DFT results

Q: What does revPBE+D3 give for Eu2O2(SO4) in C2/c?
A: The unit cell dimension a is 13.705 Å, the lattice constant b is 4.233 Å, the lattice constant c is 8.221 Å and the unit cell parameter beta is 107.88 deg.